First-principles data

1. VRh4Zn2Sn in P4/mmm: r²SCAN resistivity times mean free path along worst axis 55.8 ×10⁻¹⁶ Ω m²
2. La5PdAg4 in P4/mmm: r²SCAN resistivity times mean free path along worst axis 15.4 ×10⁻¹⁶ Ω m²
3. NbCo5 in Cmmm: r²SCAN resistivity times mean free path along worst axis 24.8 ×10⁻¹⁶ Ω m², spin polarisation of current -4 %
4. Pd3Cd2In2 in R-3m: r²SCAN resistivity times mean free path along worst axis 19.0 ×10⁻¹⁶ Ω m²
5. Ca3MgAg8 in R3m: r²SCAN resistivity times mean free path along worst axis 16.4 ×10⁻¹⁶ Ω m²
6. Ru2NbGe in I4/mmm: r²SCAN resistivity times mean free path along worst axis 41.8 ×10⁻¹⁶ Ω m²
7. ZrPoS in P3m1: r2SCAN+rVV10 resistivity times mean free path along worst axis 469 ×10⁻¹⁶ Ω m²
8. ScHfPd4Ga2 in P-6m2: r²SCAN resistivity times mean free path along worst axis 21.8 ×10⁻¹⁶ Ω m²